Calculated properties

Y$_{6}$AuSe$_{5}$(010) surface [C2/m], 12.1 Å film | SOGGA | DOS near E$_{F}$ (about ±0.2 eV): 0.494 states/eV per atom
Sc2C3N6 [R32] | DFT (PBEsol) | E$_{form}$: -0.8 eV atom⁻¹
Sc3MnNi2 [P4/mmm], (110) surface, 8.8 Å film | DFT (r2SCAN) | surface energy σ: 1.3 J m⁻²
Rb$_{4}$SbAsSn$_{2}$H$_{2}$ [Pm] | DFT (r2SCAN) | V/N: 34 Å³/atom
In$_{2}$Ga$_{2}$As$_{3}$Sb(010) surface [Cm], 10.6 Å film | DFT (r2SCAN) | CBM depth below vacuum: 4.1 eV
α-TcCl$_{3}$ | HSE06+D3(BJ) (remark: doubtful: the cells may be in different spin or electronic states, so their differences needn't come from the stated change) | computed widest gap in the density of states around E$_{F}$: 1.265 eV | computed E$_{LUMO}$ − E$_{HOMO}$: 1.265 eV
Ag$_{2}$MnCr$_{2}$S$_{6}$(010) surface [C2/m], 10.2 Å film | DFT (PBEsol) | net magnetic moment μ: 0.8 μB/atom
SrMg$_{4}$Pd$_{2}$ [P4$_{2}$/mnm], Mg$_\text{Pd}^{×}$, 28-atom cell | hybrid DFT (HSE06) | DOS near E$_{F}$ (about ±0.4 eV): 0.358 states/eV per atom
CsYZnSe$_{3}$ [Cmcm], Sb$_\text{Se}$ (4-fold site), 1 in 18 | hybrid DFT (HSE06) (remark: doubtful: it includes the strain energy of another functional's geometry) | substitution energy: 3.4 eV
Mg$_{2}$ZrO$_{4}$(010) surface [C2/m], 8.3 Å film | rigid-ion Morse (force field) | surface energy σ: 1.9 J m⁻²
CaFeC, (100)-oriented film, about 12 Å thick (on the ordered crystal's own axes), with Cd for the outermost Ca | DFT (LDA) | work function Φ: 4.6 eV
Fe$_{3}$AlSi$_{2}$ [P4/mmm] | MACE-MPA-0 (machine-learned potential) | elastic stiffness c44: 155.3 GPa | Poisson's ratio (Voigt–Reuss–Hill average): 0.276 | v$_{L}$ (polycrystal): 8.392 km/s | transverse elastic wave velocity in the polycrystal: 4.666 km/s | Debye characteristic temperature from elastic data: 703.8 K
Ga$_{5}$Al$_{3}$Se$_{7}$S [P3m1] | rVV10 | compression modulus: 32 GPa
BaCaCdSb2 [Cmc21] | r²SCAN+D3(BJ)-ATM | computed direct gap E$_{g}$,dir: 0.884 eV
CoIn$_{8}$(10-10) surface [P-62m], 20.2 Å film | PET-OMat-S (machine-learned potential) | surface energy σ: 0.3 J m⁻²
Au$_{2}$Sn$_{3}$(0001) surface [P6$_{3}$/mmc], 19.7 Å film | r²SCAN+rVV10 (remark: doubtful) | DOS near E$_{F}$ (about ±0.2 eV): 0.387 states/eV per atom
CrCo$_{3}$(111) surface [Pm-3m], 6.0 Å film | DFT (PBEsol) (remark: doubtful) | average nearest-neighbor distance ⟨d$_{NN}$⟩: 2.404 Å | slab thickness d between the centres of the outermost atoms: 3.947 Å | minimum distance between any two atoms: 2.396 Å
Sr$_{2}$CaSnTe$_{4}$ [P2/m], Pb$_\text{Sn}$, 1 in 4 | rev-vdW-DF2 (remark: doubtful: it includes the strain energy of another functional's geometry) | substitution energy: -0.3 eV
K3B6O10Cl [R3m], neutral B vacancy (4-fold site), 60-atom cell | DFT (LDA) | computed widest gap in the density of states around E$_{F}$: 4.582 eV | computed E$_{LUMO}$ − E$_{HOMO}$: 0.000 eV
Ge$_{2}$Bi$_{2}$Te$_{5}$ [P1], Br$_\text{Te}$ (site 10 of 10), 1 in 20 | hybrid DFT (HSE06) (remark: doubtful: it includes the strain energy of another functional's geometry) | substitution energy: -0.2 eV
SrCaRuH$_{6}$ [F-43m] | DFT (LDA) (remark: doubtful) | directionally averaged hole effective mass (harmonic mean): 9.177 m_e
AlBN$_{2}$ [C222], O$_\text{N}$ (next to 4 B), under +3% of biaxial strain in the (110) plane ({100} on the underlying cubic axes), 1 in 16 | DFT (PBEsol) | lattice parameter along the a axis: 3.867 Å | b-axis length: 4.068 Å | length of lattice vector c: 8.470 Å | mean dopant-site bond length (CN = 4): 1.867 Å | relative change in volume per atom: 0.625 %
ordered Ga$_{0.5}$Al$_{0.5}$Cl$_{2}$ [P2$_{1}$/c] | HSE12 | computed bandgap: 5.5 eV
CaZnGe [P63/mmc], (11-20) surface, 6.4 Å film | r²SCAN+rVV10 (remark: doubtful) | DOS near E$_{F}$ (about ±0.2 eV): 0.495 states/eV per atom